Simulation summary

Crystal; System; Method; Remark; Result
gas-phase ion-pair formation e⁻ + B(OiPr)3 → B(OiPr)2⁺ + OiPr⁻ + e⁻; -; ωB97M-V//ωB97X-D3(BJ); not checked against measurements; thermochemical threshold at 0 K 9.54 eV
amorphous ternary oxide containing indium and zinc in a mole ratio of 1 to 3; "Zn atom (bonded to 4 O; 3.21 Å from the defect) at an O vacancy (charge +2; the missing O was bonded to 4 Zn; nearest metals Zn at 2.4 Å, Zn at 2.5 Å, Zn at 2.5 Å, Zn at 2.6 Å and Zn at 2.8 Å)"; LAK on r2SCAN geometries; "such values missed their lab check; a learned potential made the glass; the sign means little, as η is near 1"; ⁶⁷Zn quadrupolar coupling constant C_Q -12.9 MHz
α-quartz SiO2; F-P pair (F_{i}–P_{Si}), charge +1, spin 1/2, about C1 symmetry, nucleus: Si with 4 O at 1.59 to 1.68 Å, 1.68 Å from the atom with the most spin; r2SCAN on HSE06 geometries; HSE06, which gave the structure, may spread the hole too far; spin density integrated over the atom's Voronoi cell -0.005 electrons
splitting of surface-bound CH2CH into surface-bound CH2 and CH on the Si-terminated (210) face of TiSi (b shortest, a longest); -; rev-vdW-DF2; -; "stretched C–C distance of the dissociating bond in the transition state 2.08 angstrom; imaginary frequency of the transition state (magnitude, rigid slab) 511 cm⁻¹; net Bader charge on the adsorbate in the activated complex -1.85 e; ΔE_ZPE‡ for the forward reaction -0.09 eV"